L12 FePt3 [Pm-3m]; PET-OMat-S (machine-learned potential) (remark: not the ground state); modulus of rigidity (Hill average) 80.79 GPa; VRH Young's modulus 214.2 GPa; elastic stiffness coefficient c11 276.4 GPa; elastic stiffness coefficient c12 169.1 GPa; elastic stiffness coefficient c44 106.3 GPa
Sr2ZrNbO6 [No. 123], external pressure of 6 GPa; PBE; N(E) within ~0.2 eV of EF 0.203 states/eV per atom
SmPtGa3 [No. 119]; PBE; calculated band-gap energy 0.0 eV
In2GaAl2Sb5 [No. 160], under uniaxial strain of -0.5% in the [1-100] direction; PBE; E_strained − E_unstrained 0.137 meV per atom; uniaxial stress (tension positive) -0.282 GPa